Calculated properties

## silver tetrabromomercurate (I-42m), (101) surface, thickness t = 10.7 Å
r²SCAN results
mean distance to the nearest neighbour: 2.619 Å
distance between the film's outermost nuclei: 9.628 Å
shortest distance between two atoms: 2.579 Å

## Ti5MnPt6 (Immm), (001) surface, thickness t = 5.9 Å
r²SCAN results
remark: doubtful
mean distance to the nearest neighbour: 2.724 Å
distance between the film's outermost nuclei: 4.202 Å
shortest distance between two atoms: 2.679 Å

## Rh4NiZn (C2/m), (010) surface, thickness t = 11.8 Å
r²SCAN results
mean distance to the nearest neighbour: 2.554 Å
distance between the film's outermost nuclei: 10.36 Å
shortest distance between two atoms: 2.508 Å

## Ca2Pd2Cu (Immm), (100) surface, thickness t = 6.4 Å
r²SCAN results
mean distance to the nearest neighbour: 2.660 Å
distance between the film's outermost nuclei: 4.314 Å
shortest distance between two atoms: 2.494 Å

## Cu2InAlTe4 (I-4), (100) surface, 6.1 Å film
HSE06 results
mean distance to the nearest neighbour: 2.592 Å
distance between the film's outermost nuclei: 5.854 Å
shortest distance between two atoms: 2.487 Å

## TaIr2Ga, (100) thin film, thickness ≈ 8 Å, indexed as {110} in the underlying tetragonal cell, Cd substituted for the outermost Ga
PBEsol results
mean distance to the nearest neighbour: 2.680 Å
height between the outermost atoms: 7.073 Å
distance from a replaced site to the nearest atom of the rest of the film: 2.887 Å

## BaCuPS4 (I-4), (100) surface, 13.5 Å film
HSE06 results
mean distance to the nearest neighbour: 2.233 Å
distance between the film's outermost nuclei: 11.87 Å
shortest distance between two atoms: 2.003 Å

## Zr2MoCu (P4/mmm), (110) surface, thickness t = 9.4 Å
r²SCAN results
mean distance to the nearest neighbour: 2.750 Å
distance between the film's outermost nuclei: 7.071 Å
shortest distance between two atoms: 2.719 Å

## MgCd4S3Te2 (I-4m2), (100) surface, thickness t = 4.3 Å
HSE06 results
mean distance to the nearest neighbour: 2.538 Å
distance between the film's outermost nuclei: 3.740 Å
shortest distance between two atoms: 2.452 Å

## CaZn3Al (I4mm), (100) surface, 8.3 Å film
r²SCAN results
mean distance to the nearest neighbour: 2.639 Å
distance between the film's outermost nuclei: 6.866 Å
shortest distance between two atoms: 2.478 Å

## TaW2Mo8 (C2/m), (001) surface, thickness t = 17.8 Å
r²SCAN results
mean distance to the nearest neighbour: 2.656 Å
distance between the film's outermost nuclei: 16.95 Å
shortest distance between two atoms: 2.518 Å

## Sc5Ag4Al (P4/mmm), (110) surface, thickness t = 4.8 Å
r²SCAN results
mean distance to the nearest neighbour: 2.791 Å
distance between the film's outermost nuclei: 2.957 Å
shortest distance between two atoms: 2.777 Å